Simulation summary

r2SCAN molecular dynamics run on (100)-oriented silicon with 13.5 × 10¹⁴ fluorine atoms/cm² added to its bare p(2×2) asymmetric-dimer surface, one impact of a neutral 25 eV H atom, normal incidence, aimed 0.1 Å from the highest Si atom, on a line passing 1.30 Å from an F 0.8 Å above the top and 1.50 Å from an F 0.6 Å above the top, slab at 0 K (remark: not checked against measurements; the pseudopotentials make the closest collision's repulsion too low; one trajectory, not a mean) finished: number of target bonds broken and not re-formed = 0.00
r2SCAN molecular dynamics run on dimerized Si0.5Ge0.5(100) (2×1) with one Cl adsorbed on every dimer atom, one impact of a neutral 15 eV Ar atom, normal incidence, impact parameter 0.53 Å to Cl (2.0 Å above the top) and 1.22 Å to Ge (at the top), slab at 0 K (remark: not checked against measurements; one trajectory, not a mean) finished: number of target bonds broken and not re-formed = 0.00